At the PET-OMat-S (machine-learned potential) level, Mo5Ru3 (Cmmm) shows a lowest zone-centre optic mode frequency (negative when imaginary) of -72.23 1/cm. At the PET-MAD-S 1.6+D3(BJ) (machine-learned potential) level, MgPb2I6 (C2/m) (-3% uniaxial strain along [010]) shows a lowest zone-centre optic mode frequency (negative when imaginary) of 17.50 1/cm. At the vdW-DF3-opt2 level, CrF6 (R-3) (at 1 GPa) shows a lowest zone-centre optic mode frequency (negative when imaginary) of 103.6 1/cm. According to GGA-PBEsol, Pb3CdSnS5 (R3m) (+0.5% uniaxial strain along [0001]) has a lowest zone-centre optic mode frequency (negative when imaginary) of 35.67 1/cm. According to GGA-PBEsol, Ti3Ru2Au (P4/mmm) has a lowest zone-centre optic mode frequency (negative when imaginary) of 65.15 1/cm. At the PET-MAD-S 1.6 (machine-learned potential) level, NbW3Ti2C3 (P3m1) shows a lowest zone-centre optic mode frequency (negative when imaginary) of 41.90 1/cm. According to SOGGA, ZnIn2SiN4 (I-42m) (on the lattice of ZnIn2GeN4) has a lowest zone-centre optic mode frequency (negative when imaginary) of 136.0 1/cm. According to PET-MAD-S 1.6 (machine-learned potential), YAu2Si2 (I4/mmm) has a lowest zone-centre optic mode frequency (negative when imaginary) of 35.41 1/cm. At the DFT-LDA level, Cu2CdSiSSe3 (Cm) shows a lowest zone-centre optic mode frequency (negative when imaginary) of 50.05 1/cm. According to GGA-PBEsol, Be2SnSiAs4 (I-4) (-0.8% biaxial strain in the (110) plane) has a lowest zone-centre optic mode frequency (negative when imaginary) of 89.18 1/cm. According to GGA-PBEsol, Cs2Na3LiBiAs (Pm) (remark: doubtful: differences from other cells or methods may come from unequal k-meshes, smearings or other settings) has a lowest zone-centre optic mode frequency (negative when imaginary) of 27.99 1/cm. At the GFN1-xTB (tight binding) level, Ga3BP4 (P-4m2) (+0.75% biaxial strain in the (001) plane) shows a lowest zone-centre optic mode frequency (negative when imaginary) of 74.22 1/cm. At the SevenNet-l3i5 (machine-learned potential) level, Ba3W2N6 (I4/mmm) shows a lowest zone-centre optic mode frequency (negative when imaginary) of -250.2 1/cm. At the r2SCAN meta-GGA level, Sr2Pd3 (Immm) shows a lowest zone-centre optic mode frequency (negative when imaginary) of 75.51 1/cm. At the HISS level, B11 TiAg (P4/nmm) (+0.8% uniaxial strain along [110]) shows a lowest zone-centre optic mode frequency (negative when imaginary) of 89.44 1/cm. According to N12, InGa5As3Sb3 (P3m1) (+2.4% biaxial strain in the (0001) plane, other dimensions held) has a lowest zone-centre optic mode frequency (negative when imaginary) of 33.54 1/cm.